| compound | space group | system | functional | remark | magnetization M [μB per atom] |
|---|---|---|---|---|---|
| Pt-Fe-Co-Ni compound PtFeCo3Ni3 | P4mm, No. 99 | - | GGA-PBEsol | doubtful | 1.28 |
| HfZr2VN4 | C2/m | - | r²SCAN | - | 0.21 |
| gadolinium scandium telluride (GdScTe2) | R-3m, No. 166 | uniaxially strained by +1.6% along [1-100] | GGA-PBEsol | - | 1.68 |
| lanthanum rhenium oxide (La3Re2O10) | C2/m, No. 12 | -2.25% (001) biaxial strain | GGA-PBE | - | 0.05 |
| Mn-Pt-Pd compound Mn2PtPd | P4/mmm, No. 123 | - | LDA | not the ground state | 2.23 |
| lithium vanadium fluoride (LiVF6) | P2_1/c, No. 14 | - | PBE+U | - | 0.00 |
| LuCr3B4O12 | R32, No. 155 | - | r²SCAN | - | 0.45 |
| YMn2Sb2 | P-3m1 | - | GGA-PBE | - | 0.00 |